Simulation summary

gas-phase dissociation SbH2(OtBu) → SbH(OtBu) + H by ωB97M-V//ωB97X-D3(BJ) (remark: not checked against measurements) → BDE(0 K) 2.69 eV
(101) face of alpha-cristobalite SiO2 carrying 4.9 hydroxyls per square nanometre as single silanols, C atom (in C6H18BiClSbSi2; bonded to 3 H and Si; one of 6 alike) of the adsorbed product of the step O-BiCl2* + Sb(SiMe3)3 → O-BiCl(Sb(SiMe3)2)* + SiMe3Cl (earlier: BiCl3 binds at O-H and loses Cl as HCl), adsorption density 0.61 nm⁻² by r²SCAN ΔSCF on r²SCAN+rVV10 geometries (remark: its lab check passed, but had no case like this; the product may have lower forms; less sure, as electrons probably drifted into a level that the hole pulls down) → C 1s core ionization energy (relative to the vacuum level of the surface with no adsorbate, calibrated using one experimental peak) 289.42 eV
monoclinic HfO2 [P21/c], Ta on Hf's site next to interstitial H, net spin 1 μB at charge -1 and 2 μB at charge -2, in a metastable form at charge -1 by r²SCAN + one-dimensional multiphonon theory with HSE06 coupling (remark: the pair isn't bound at some charges; from an extrapolated curve; such values missed their lab check badly, and real capture can be far faster) → direct non-radiative multiphonon capture cross-section for electrons at 300 K, defect initially in charge state -1 4.7e-18 cm²
amorphous Al2O3 on β-Ga2O3(-201), O atom (bonded to 3 Ga at 1.88 to 1.91 Å; 2.7 Å from the defect's centre; 1.0 Å into the β-Ga2O3 from the interface) at interstitial H (charge -1; 1.1 Å into the amorphous Al2O3 from the interface) in a stack by HSE06 ΔSCF (remark: atoms' shifts narrowly missed their lab check; one small model of the interface; the glass has partly ordered) → ΔBE (O 1s, same atom, with defect minus without) -0.66 eV